LiBiS2 (space group C2/c, no. 15); r²SCAN+rVV10; cell volume per atom 21.3 Å³/atom